interstitial Cl in amorphous Ga-Zn-O with an Ga/Zn atomic ratio of 5/1, site average | HISS (remark: a learned potential made the glass; not checked against measurements; a lower hop is often missed; one hop doesn't show how mobile it is) | lowest single-hop barrier (charge -1, Cl moves to another place): 1.35 eV
Wulff shape of non-polar orthorhombic (Pbcn) ZrO2, bare, built from the faces (001), (010), (011), (100), (101), (110), (111) | r2SCAN+rVV10 (remark: not checked against measurements; the Pbcn crystal isn't quite a minimum; rests on films that keep their phase only while their symmetry is held) | area share of the (110) faces: 13 % | area share of the (111) faces: 74 % | area share of the (010) faces: 0.0 % | area share of the (100) faces: 1 % | area share of the (001) faces: 5 % | area share of the (011) faces: 0.0 %
gaseous AsMe2(NHtBu), name: (tert-butylamino)dimethylarsine | ωB97M-V without VV10//ωB97X-D3(BJ) (remark: not checked against measurements) | mean static electronic polarizability: 17.6 Å³
pristine Ti(0001), ordered monolayer of the amine C12H27N (R-NH2 → RNH2*, R = dodecyl), Γ = 5.39 molecules nm⁻², 2/cell | r2SCAN+rVV10 on rev-vdW-DF2 geometries (remark: not checked against measurements; r2SCAN+rVV10's magnetism here may be an artefact) | work function of the uncoated surface: 4.62 eV
monoclinic (P21/c) Hf0.5Zr0.5O2 with Cr on 18.8% of the cation sites and compensating vacancies on 4.69% of the O sites, stress-free, one quasi-random Hf13Zr13Cr6O61 cell | r2SCAN+rVV10 (remark: not checked against measurements) | shortest edge of the pseudocubic cell: 5.096 Å | middle edge of the pseudocubic cell: 5.100 Å
hexagonal lanthanum(III) oxide, Hf substituting for La neighboring F substituting for O (HfLa–FO), +2 charge state, on the 6-fold coordinated O site (O–La = 2.73 Å) | DFT (r2SCAN) | Bader charge of O (mean over 2 atoms 2.1 Å from the defect's centre): -1.37 e | Bader charge of O (mean over 2 atoms 2.6 Å from the defect's centre): -1.41 e | Bader charge of La (mean over 2 atoms 3.0 Å from the defect's centre): 2.11 e | Bader charge of La (mean over 2 atoms 3.1 Å from the defect's centre): 2.11 e | Bader charge of O (one atom 3.3 Å from the defect's centre): -1.35 e | Bader charge of O (one atom 3.6 Å from the defect's centre): -1.33 e
amorphous GaZnO_x (Ga/Zn = 2/1), Ga atom (with a share of the trapped electrons; neighbours O at 1.89, 1.95 and 1.98 Å; nearest metal Ga at 2.64 Å; 1.38 Å from the defect) at an O vacancy (charge 0; the missing O was bonded to 3 Ga; nearest metals Ga at 1.4 Å, Ga at 1.5 Å, Ga at 2.8 Å, Ga at 3.4 Å and Ga at 3.6 Å) | DFT (r2SCAN) (remark: not checked against measurements; a learned potential made the glass; includes a lasting rearrangement of the glass; with the core hole its sign may differ) | initial-state Ga 1s binding-energy shift (relative to its element's mean in the defect-free film): 0.27 eV | initial-state Ga 1s binding-energy shift (relative to the same atom without the defect): -0.17 eV
interstitial Cl in amorphous In-Ga-O with an In/Ga atomic ratio of 2/1, charge -1, as a chloride ion, with Cl bonded to Ga at 2.28 Å, In at 2.78 Å, In at 2.86 Å | DFT (r2SCAN) (remark: a learned potential made the glass) | highest harmonic wavenumber of the defect's atoms, with the host held: 296 cm-1 | Bader charge of that Cl: -0.67 e
Si(111) slab with H atoms on the remaining surface sites, band of the umbrella of SiH3 bonded to Si (one mode per cell) at the reacting site after the step Si2H6(g) → Si2H5* + H* (at two neighbouring top atoms (bare Si and bare Si)), simulation cell of 1.2 nm² | r2SCAN+rVV10 (remark: not checked against measurements; the product may have lower forms) | infrared intensity (per cell, field normal to the surface): 41 km/mol
LiF (100), ligand transfer F* + TaCl5 → Cl* + TaFCl4, which hands Cl to a top Li atom (originally bonded to 5 F), cell area 1.18 nm² | RPBE//r2SCAN+rVV10 (remark: not checked against measurements) | adsorption energy before reaction (negative if bound): -0.09 eV | reaction energy (from the separated reactants to the separated products): 0.14 eV | reaction energy (from the separated reactants to the adsorbed products, before desorption): 0.31 eV | desorption energy of the gaseous product: -0.17 eV
one Cd atom on free-standing monolayer 1H-MoSe2 with a vacancy of one Mo and three of its Se neighbours (cut from the upper face) | rev-vdW-DF2 on r2SCAN+rVV10 geometries (remark: not checked against measurements; leaving the opening costs more) | barrier to pass through the sheet from where it lands (from above): 0.37 eV | barrier to pass through the sheet from where it lands (from below): 0.24 eV
4H-carborundum (space group P6₃mc, #186), O substituting for C neighboring N substituting for C (OC–NC), 4H phase, -1 charge state, occupying two C sites, one coordinated by 4 Si at 1.89 Å and the other by 4 Si at 1.88–1.90 Å | DFT (r2SCAN) (remark: such values missed their lab check; the frozen core may make Si's shifts 10 to 20% too large) | initial-state Si 2p binding-energy shift from the perfect crystal (one atom 3.2 Å from the defect's centre): -0.78 eV | initial-state Si 2p binding-energy shift from the perfect crystal (one atom 3.4 Å from the defect's centre): -0.16 eV | initial-state Si 2p binding-energy shift from the perfect crystal (one atom 4.3 Å from the defect's centre): -0.50 eV